{"formula": "AlIn3P3Sb", "sg": "Pm, No. 6", "case": "neutral Sb self-interstitial, 32-atom supercell", "xc": "PBEsol", "remark": "doubtful", "total spin moment per cell [Bohr magnetons]": 0.284, "highest spin moment of any atom [Bohr magnetons]": 0.041}
{"formula": "SnCd2O4", "sg": "Pbam, No. 55", "case": "Cr incorporated on the Sn sublattice, on 1 of 4 sublattice sites", "xc": "r²SCAN", "total spin moment per cell [Bohr magnetons]": 2, "highest spin moment of any atom [Bohr magnetons]": 1.842}
{"formula": "AlTi4N3", "sg": "P6_3/mmc, No. 194", "case": "Fe incorporated on the Ti sublattice (6-fold site), 12.5% Fe doping", "xc": "GAM", "total spin moment per cell [Bohr magnetons]": 4.036, "highest spin moment of any atom [Bohr magnetons]": 3.454}
{"formula": "In2YRbCl6", "sg": "R3, No. 146", "case": "neutral In vacancy (site 1 of 2), 30-atom supercell", "xc": "AM05", "total spin moment per cell [Bohr magnetons]": 1, "highest spin moment of any atom [Bohr magnetons]": 0.226}
{"formula": "ZnSnSb2", "sg": "I-42d", "case": "Mn substituting for Sn, 25% Mn", "xc": "LDA", "remark": "doubtful: the moment doesn't fit the electron count, so bands are partly filled on this k-mesh", "total spin moment per cell [Bohr magnetons]": 3.57, "highest spin moment of any atom [Bohr magnetons]": 3.937}
{"formula": "CuLa2LiO2S2", "sg": "P-4m2, No. 115", "case": "neutral Cu vacancy, 32-atom supercell", "xc": "HSE06", "remark": "doubtful", "total spin moment per cell [Bohr magnetons]": 0.250, "highest spin moment of any atom [Bohr magnetons]": 0.035}
{"formula": "BiCu2La3O8", "sg": "P4mm, No. 99", "case": "Co incorporated on the Cu sublattice (site 1 of 2), on 1 of 4 sublattice sites", "xc": "HSE06", "remark": "doubtful", "total spin moment per cell [Bohr magnetons]": 3.775, "highest spin moment of any atom [Bohr magnetons]": 2.481}
{"formula": "SnIn2CaO6", "sg": "R3, No. 146", "case": "neutral interstitial F, 30-atom supercell", "xc": "optPBE-vdW", "total spin moment per cell [Bohr magnetons]": 0.985, "highest spin moment of any atom [Bohr magnetons]": 0.182}
{"formula": "HfMnF6", "sg": "Fm-3m, No. 225", "case": "neutral Hf-on-Mn antisite, 32-atom supercell", "xc": "PBEsol", "remark": "doubtful: the moment doesn't fit the electron count, so bands are partly filled on this k-mesh", "total spin moment per cell [Bohr magnetons]": 16.07, "highest spin moment of any atom [Bohr magnetons]": 4.293}
{"formula": "Al3Fe5B2", "sg": "P4/mbm, No. 127", "case": "neutral Al vacancy (15-fold site), 40-atom supercell", "xc": "MS-PBEl", "remark": "doubtful", "total spin moment per cell [Bohr magnetons]": 25.07}
{"formula": "CuFeK2C6N6", "sg": "P-1, No. 2", "case": "neutral N vacancy (site 3 of 3), 32-atom supercell", "xc": "LDA", "total spin moment per cell [Bohr magnetons]": 1, "highest spin moment of any atom [Bohr magnetons]": 0.435}
{"formula": "rhombohedral PbCs4Br6", "case": "Au incorporated on the Pb sublattice, on 1 of 4 sublattice sites", "xc": "PBEsol", "total spin moment per cell [Bohr magnetons]": 1, "highest spin moment of any atom [Bohr magnetons]": 0.368}
{"formula": "scheelite-type WBaO4", "sg": "I4_1/a, No. 88", "case": "Hf incorporated on the W sublattice, on 1 of 4 sublattice sites", "xc": "PBEsol+SOC", "total spin moment per cell [Bohr magnetons]": 1.997, "highest spin moment of any atom [Bohr magnetons]": 0.488, "highest atom-resolved orbital moment mL in absolute value [Bohr magnetons]": 0.010}
{"formula": "TiGe3O8", "sg": "Pmmm, No. 47", "case": "Sb incorporated on the Ti sublattice, on 1 of 4 sublattice sites", "xc": "OFR2", "total spin moment per cell [Bohr magnetons]": 0.999, "highest spin moment of any atom [Bohr magnetons]": 0.405}
{"formula": "inverse spinel Ga2NiO4", "sg": "Imma, No. 74", "case": "F incorporated on the O sublattice (next to 3 Ga and 1 Ni), on 1 of 16 sublattice sites", "xc": "N12", "remark": "not the ground state; doubtful: the moment doesn't fit the electron count, so bands are partly filled on this k-mesh", "total spin moment per cell [Bohr magnetons]": 7.194, "highest spin moment of any atom [Bohr magnetons]": 1.429}
{"formula": "tetragonal NbKO3", "case": "Ni incorporated on the Nb sublattice, 25% Ni doping", "xc": "LAK", "total spin moment per cell [Bohr magnetons]": 1, "highest spin moment of any atom [Bohr magnetons]": 0.118}
{"formula": "Zn4Mg2S5Se", "sg": "Cm, No. 8", "case": "neutral Mg vacancy (site 1 of 2), 36-atom supercell", "xc": "PBEsol", "remark": "doubtful: the moment doesn't fit the electron count, so bands are partly filled on this k-mesh", "total spin moment per cell [Bohr magnetons]": 0.999, "highest spin moment of any atom [Bohr magnetons]": 0.155}
{"formula": "delafossite YCuO2", "sg": "R-3m", "case": "Ta substituting for Y, 1 in 7", "xc": "PBEsol+SOC", "remark": "doubtful: the moment doesn't fit the electron count, so bands are partly filled on this k-mesh", "total spin moment per cell [Bohr magnetons]": 0.858, "highest spin moment of any atom [Bohr magnetons]": 0.488, "highest atom-resolved orbital moment mL in absolute value [Bohr magnetons]": 0.009}
{"formula": "Ga2TeS", "case": "Zn incorporated on the Ga sublattice (next to 1 Ga, 1 S and 2 Te) in a sheet, on 1 of 16 sublattice sites", "xc": "r2SCAN+D4", "total spin moment per cell [Bohr magnetons]": 1, "highest spin moment of any atom [Bohr magnetons]": 0.104}
{"formula": "3R-GaAgO2", "case": "Cr incorporated on the Ga sublattice, 25% Cr doping", "xc": "HLE16", "total spin moment per cell [Bohr magnetons]": 3, "highest spin moment of any atom [Bohr magnetons]": 3.280}
{"formula": "cubic double perovskite NbAlSr2O6", "case": "Fe incorporated on the Al sublattice, on 1 of 4 sublattice sites", "xc": "PBEsol+SOC", "total spin moment per cell [Bohr magnetons]": 1.007, "highest spin moment of any atom [Bohr magnetons]": 0.948, "highest atom-resolved orbital moment mL in absolute value [Bohr magnetons]": 0.409}
{"formula": "NaCuMnSe2", "sg": "Cm", "case": "neutral Se interstitial, 30-atom cell", "xc": "PBEsol", "total spin moment per cell [Bohr magnetons]": 0.000, "highest spin moment of any atom [Bohr magnetons]": 3.852}
{"formula": "BGe5N8", "sg": "P1, No. 1", "case": "long dopant–dopant distance", "xc": "r2SCAN+D3(BJ)-ATM", "remark": "doubtful: the moment doesn't fit the electron count, so bands are partly filled on this k-mesh", "total spin moment per cell [Bohr magnetons]": 1.5, "highest spin moment of any atom [Bohr magnetons]": 0.472}
{"formula": "VZnLa2O6", "sg": "R-3, No. 148", "case": "In incorporated on the Zn sublattice, on 1 of 4 sublattice sites", "xc": "r2SCAN+D3(BJ)-ATM", "total spin moment per cell [Bohr magnetons]": 5, "highest spin moment of any atom [Bohr magnetons]": 1.043}
{"formula": "CeC3O6H3", "sg": "R3m, No. 160", "case": "neutral O vacancy (3-fold site), 26-atom supercell", "xc": "HSE06", "total spin moment per cell [Bohr magnetons]": 2, "highest spin moment of any atom [Bohr magnetons]": 0.947}
{"formula": "Sr3SeF3", "sg": "R-3, No. 148", "case": "neutral F vacancy, 28-atom supercell", "xc": "r2SCAN+D3(BJ)-ATM", "total spin moment per cell [Bohr magnetons]": 1, "highest spin moment of any atom [Bohr magnetons]": 0.021}
{"formula": "CrPS4", "sg": "C2/m, No. 12", "case": "As incorporated on the P sublattice, on 1 of 6 sublattice sites", "xc": "rVV10", "total spin moment per cell [Bohr magnetons]": 18, "highest spin moment of any atom [Bohr magnetons]": 2.719}
{"formula": "CuK6Si2O8", "sg": "P-1, No. 2", "case": "P incorporated on the O sublattice (site 4 of 4), on 1 of 16 sublattice sites", "xc": "vdW-DF-C09", "remark": "doubtful: the moment doesn't fit the electron count, so bands are partly filled on this k-mesh", "total spin moment per cell [Bohr magnetons]": 0.881, "highest spin moment of any atom [Bohr magnetons]": 0.639}
{"formula": "NiSe2V2O10", "sg": "P-1, No. 2", "case": "neutral Ni self-interstitial, 30-atom supercell", "xc": "r2SCAN+rVV10", "total spin moment per cell [Bohr magnetons]": 6, "highest spin moment of any atom [Bohr magnetons]": 1.652}
{"formula": "SnPb5S2Te4", "sg": "Pm, No. 6", "case": "neutral Pb-on-Te antisite (site 3 of 4), 24-atom supercell", "xc": "MS-B86bl", "remark": "doubtful: the moment doesn't fit the electron count, so bands are partly filled on this k-mesh", "total spin moment per cell [Bohr magnetons]": 1.452, "highest spin moment of any atom [Bohr magnetons]": 0.234}
{"formula": "CrScS3", "sg": "R-3, No. 148", "case": "Hf incorporated on the Sc sublattice, on 1 of 6 sublattice sites", "xc": "optB88-vdW", "total spin moment per cell [Bohr magnetons]": 19, "highest spin moment of any atom [Bohr magnetons]": 3.106}
{"formula": "SnCd2SiO6", "sg": "R3, No. 146", "case": "neutral Cd-on-Sn antisite, 40-atom supercell", "xc": "PBEsol", "total spin moment per cell [Bohr magnetons]": 2, "highest spin moment of any atom [Bohr magnetons]": 0.215}